Calculated properties

| Crystal | Space group | Functional | Bulk modulus [GPa] |
|---|---|---|---|
| SrBaAsCl | No. 123 | PET-OMat-S (machine-learned potential) | 32 |
| AuSn | R-3m | GGA-PBEsol | 71 |